Simulation summary

crystal, space group, system, method, cell parameter a [Å], length of lattice vector b [Å], lattice constant c [Å], calculated density [g/cm3], mean nearest-neighbour distance [Å], d_min(Zn–first shell) [Å]
La2Pt4ZnAg3, C222, +2% biaxial strain in the (100) plane, r2SCAN, 5.542, 13.10, 5.753, 11.51, 2.771, 2.681